Calculated properties

rhombohedral Ge4Sb2S7 (R-3m), ε_[1-100] = -2%, uniaxial by r2SCAN+rVV10 -> energy relative to the unstrained structure 2.710 meV per atom, uniaxial tensile stress (negative in compression) -1.972 GPa